Simulation summary

Crystal	Symmetry	Case	Method	Remark	Result
clean Mo(110)	-	surface Mo atom (bonded to 10 Mo, and to Br of the adsorbate; level with the adsorbate-free surface's top heavy atom; one of 6 alike) beside reacted Br2 (split into 2 × Br (on Mo)), coverage 0.89 × 10¹⁴ cm⁻²	RPBE ΔSCF on r2SCAN+rVV10 geometries	other products may be lower	Mo 3d5/2 core-level binding energy relative to EF (calibrated against one experimental peak) 227.70 eV; Mo 3d5/2 core-level shift with respect to the substrate line -0.19 eV
reaction RhCp(CO)2(g) + 5 NH3(g) → Rh(s) + 5 HCN(g) + 2 CO(g) + 15/2 H2(g)	-	-	r2SCAN+rVV10//rev-vdW-DF2	this method missed its lab check, putting depositions too far uphill	electronic energy of reaction 12.63 eV; reaction free energy ΔG(T = 200 °C, pi = 1 bar for each gas) 5.32 eV; reaction free energy ΔG(T = 300 °C, pi = 1 bar for each gas) 4.18 eV; reaction free energy ΔG(T = 400 °C, pi = 1 bar for each gas) 3.03 eV
polar orthorhombic (Pca21) ZrO2 with La on 6.25% of the cation sites, Ce on 3.12% of the cation sites and compensating vacancies on 1.56% of the O sites	-	stress-free, one quasi-random Zr29La2CeO63 cell	HSE06	not checked against measurements	K_VRH 192 GPa; isotropic aggregate shear modulus, (GV + GR)/2 93 GPa
gaseous Ta(NtBu)(NH2)3	-	-	PBE0-D3(BJ)	-	dipole moment of the molecule, μ 1.48 D; HOMO energy, E_HOMO -6.67 eV; theoretical ε_LUMO − ε_HOMO 6.22 eV; vibrational zero-point energy 528.7 kJ/mol; standard molar entropy at 298 K 492 J/(mol K); harmonic wavenumber of the strongest infrared band 1355 1/cm
hexagonal titanium diboride	P6/mmm	dissolved Co, rich limits from the elemental reference phases or the onset of spontaneous vacancy formation, neglecting secondary compound phases	optB86b-vdW on r2SCAN geometries	not checked against measurements; may not be converged with the cell's size; this route is in doubt	equilibrium Ea for interstitial diffusion from the ground-state site, Ti-rich 4.97 eV; equilibrium Ea for interstitial diffusion from the ground-state site, B-rich 5.98 eV
a 5-layer stack of WSe2 in AbA BcB AbA BcB CaC stacking	-	sites lettered from the bottom, anions in capitals	LDA	not checked against measurements	valence band edge referenced to the upper vacuum level -5.150 eV; conduction band minimum relative to the top vacuum level -4.172 eV
adsorbed SiF3 on Si-terminated tetragonal MoSi2(112)	-	-	rev-vdW-DF2	this method missed its lab check	ΔE_form with HF, SiH4 and H2 gases as the energy reference -4.62 eV
(0001) face of ruthenium with 25% of its hcp hollows filled by oxygen in a 2×2 superstructure	-	surface Ru atom (bonded to 9 Ru, and to F of the adsorbate; 1.2 Å below the adsorbate-free surface's top heavy atom; one of 2 alike) beside intact adsorbed HfF4, coverage 0.99 × 10¹⁴ cm⁻²	r2SCAN on r2SCAN+rVV10 geometries	-	initial-state Bader charge of Ru (no core hole) 0.15 e; atoms-in-molecules (AIM) charge on Ru with the core vacancy present and its charge counted -0.14 e
3C-silicon carbide	F-43m	zinc diffusing interstitially, path: the lowest for long-range travel, charge +2	PBEsol	not checked against measurements	lowest principal value of the elastic dipole difference, saddle point minus orientation-averaged ground state (positive = expansive) -6.6 eV; middle eigenvalue of ΔP = P_saddle − ⟨P_ground state⟩, with ⟨ ⟩ the average over orientations (positive for lattice expansion) 5.7 eV; highest principal value of the activation elastic dipole tensor (saddle point minus orientation-averaged ground state, positive for expansion) 5.7 eV
antiparallel bilayer of CdI2-type CaCl2 on InSe in AbbA BaC stacking	-	stacking notation starts at the bottom, capitals mark anions, common in-plane lattice imposed on the layers	optB86b-vdW	not checked against measurements	potential step ΔV (upper minus lower vacuum) 50.9 mV; interlayer shear mode frequency in the rigid-layer approximation 18.0 1/cm; interlayer breathing frequency ωLB in the rigid-layer model 32.7 1/cm
bare CoSi2(111), ending in a Si-Co-Si trilayer	-	N atom (bonded to 2 C and Si, and to Si of the surface) of intact adsorbed SiMe3(NMe2), coverage 0.91 per nm²	PBEsol ΔSCF on r2SCAN+rVV10 geometries	its lab check passed, but had no case like this	N 1s core-level binding energy relative to EF (calibrated against one experimental peak) 399.73 eV
near-interface oxygen vacancy in a-HfO2/a-Al2O3	-	a-Al2O3 side, 0.5 Å from interface 2, local coordination 2 Al + 1 Hf, Fermi level at the valence band maximum of a-HfO2, O2 molecule reference	HSE06	one site in one model; a nearby site is lower; a lower state of another sort isn't counted; not converged with the cell's size; a lower structure may be missing; not checked against measurements	ΔHf (q = +2) -0.25 eV
clean TiN(100) versus NH2/NH-terminated amorphous Si3N4 (4.3 and 4.3 nm⁻², respectively)	-	initial uptake of RuO4 after the inhibitor 1,3-dimethylimidazol-2-ylidene (100 Pa; a full layer wherever it stays), partial pressure of the precursor: 10 Pa	transition-state theory on optB88-vdW//r2SCAN+rVV10 (no better than guessing on published processes)	r2SCAN+rVV10 missed its lab check on sticking probabilities; first steps on ideal surfaces, not a film's selectivity; one patch of a glass that a learned potential made; the limits are for a further step that takes 1 s or no time; the slab has a lower form; this approach missed its lab check on selectivity; uptake on TiN(100) is rough	lower-bound estimate of the decadic logarithm of the uptake-rate ratio of TiN(100) to Si3N4 at 350 °C 6.7; upper limit of lg(R_TiN(100)/R_Si3N4) at T = 350 °C 8.4
cubic lanthanum oxide	-	Li_i defect	DD-RSH-CAM	-	d_min(Li–O), q = +1 1.89 Å; d_min(Li–O), q = 0 1.87 Å
diamond cubic Si	Fd-3m	N on Si's site next to Pt on Si's site, charge 0, spin 1/2, about C1 symmetry, nucleus: Si with 4 Si at 2.35 to 2.36 Å, 5.98 Å from the atom with the most spin	DD-PBE0 on HSE06 geometries	this charge is never the stable one; the isotropic part lacks core polarization	²⁹Si isotropic hyperfine coupling constant -28.3 MHz; axial component b of the ²⁹Si hyperfine tensor (A∥ = a + 2b) -3.94 MHz
surface reaction CH2(ads) + O(ads) → CH(ads) + OH(ads) on W(110)	-	-	r2SCAN+rVV10//rev-vdW-DF2	the same calculation in rev-vdW-DF2 missed its lab check	activation barrier from reactants adsorbed at infinite separation 1.24 eV
amorphous Al2O3 with a surface fluorine density of 7.2 nm⁻²	-	Si atom (in F3Si; bonded to 3 F, and to O and F of the surface) of reacted SiF4 (split into F3Si (on Al, F and O) and F (on Al)), coverage 0.90 × 10¹⁴ cm⁻²	r2SCAN on r2SCAN+rVV10 geometries	one small patch, and a learned potential made the glass; the surface is metastable, as it has a lower form; other products may be lower	initial-state Bader charge of Si (no core hole) 3.26 e; atoms-in-molecules (AIM) charge on Si with the core vacancy present and its charge counted 3.51 e; Bader electrons gained by the adsorbate upon core-hole creation (overestimates the charge transfer) 0.37
180° wall between polar domains on the (21-30) plane of wurtzite Al0.917Ga0.083N	-	IDB* domain wall, kink-to-kink distance 2½ cells, step carried by the kinks already present, one random site decoration over 216 sites	r2SCAN+rVV10	not checked against measurements	EDW 310 mJ/m²
monoclinic HfO2(001) slab contacted on both sides by TiN(111)	-	model's 17 Ti atoms bonded to three N and two O in the electrode in a stack	PBEsol on r2SCAN geometries	atoms' shifts narrowly missed their lab check; one small model of the interface	average initial-state Ti 2p core-electron binding energy shift (ΔCEBE) from the mean line in the electrode interior -0.26 eV; min. initial-state Ti 2p BE shift vs. the mean BE inside the electrode -0.47 eV; maximum initial-state contribution to the Ti 2p binding-energy shift, measured from the mean line inside the electrode -0.09 eV
atomic Br adsorbed on bare RuAl(110)	-	coverage 1.00 per nm²	r2SCAN+rVV10	-	shortest Br-Ru bond length between adsorbate and surface 2.55 Å
orthorhombic Pd1 Si1 Zr1	Pnma	crystal structure from r2SCAN, cell edges b, a, c in order of increasing length	r2SCAN with spin–orbit coupling	its Fermi surface is small, so slight doping could change this greatly	ballistic conductance per unit area across the (001) plane 0.0425 ×10¹⁵ S/m²; ballistic conductance per unit area across the (100) plane 0.0443 ×10¹⁵ S/m²; ballistic conductance per unit area across the (010) plane 0.0573 ×10¹⁵ S/m²; ballistic conductance per unit area across the (110) plane 0.0557 ×10¹⁵ S/m²; ballistic conductance per unit area across the (101) plane 0.0429 ×10¹⁵ S/m²; ballistic conductance per unit area across the (011) plane 0.0546 ×10¹⁵ S/m²
gas-phase reaction MoO2Cl2 → MoO2Cl + Cl	-	-	ωB97M-V//PBE0-D3(BJ)	-	BDE_298 401.9 kJ/mol; Gibbs energy change on reaction at 298 K and 1 bar 358 kJ/mol; Gibbs energy change on reaction at 500 K and 1 bar 328 kJ/mol; Gibbs energy change on reaction at 700 K and 1 bar 298 kJ/mol
an extra In atom in amorphous SiO2 of low density	-	mean over cells' lowest sites	PBEsol on r2SCAN geometries	not checked against measurements; the glass is a bond-switching model; inside a band	trap level Et − Ev (2+/1+) -0.65 eV
I⁺ fragment ion production via e⁻ + ZrI4 → ZrI3 + I⁺ + 2e⁻ in the gas phase	-	-	PBE0-D3(BJ)//ωB97X-D3(BJ)	not checked against measurements; includes a large, rough spin-orbit shift	thermochemical onset at 0 K 13.78 eV